Simulation summary

formula	symmetry	case	functional	remark	result
CuSc₂AlO₅	P3m1	-	RPA@r2SCAN	-	heat of formation -2.80 eV per atom
Bi4S3Te3	Cm	-	LDA	-	electron band mass 0.23 m0
FeGa₅	I4/mcm	-	PET-OMat-S (machine-learned potential)	-	cell volume per atom 16.3 Å3/atom
LiTiIrSn	F-43m	-	r2SCAN	-	stiffness matrix element C44 100.0 GPa; Voigt-Reuss-Hill Poisson ratio ν_VRH 0.295; vL (polycrystal) 5.090 km/s; shear sound speed (polycrystalline) 2.743 km/s; elastic-constant Debye temperature TD 365.8 K
AuZnI₃	C2/m	in the unit cell of InZnI₃	GW (G0W0@r2SCAN)	doubtful: a control may not isolate what it is meant to, or may not be quite as described	calculated energy gap 3.97 eV
ordered Ta₀.₅Nb₀.₅C	P-6m2	-	optB88-vdW	-	cell volume per atom 11.3 Å3/atom
VFe8	I4/mmm	-1.5% biaxial strain in the (001) plane	r2SCAN	doubtful	D(E) averaged from about 0.2 eV below to about 0.2 eV above EF 0.437 states/eV per atom; spin polarization near EF -16.77 %; maximum atom-resolved spin moment 2.470 Bohr magnetons
Na₂GaI₃	C2/m	C2/m-ordered	r2SCAN	-	total-energy difference E − E(ordered Immm) 2.029 meV per atom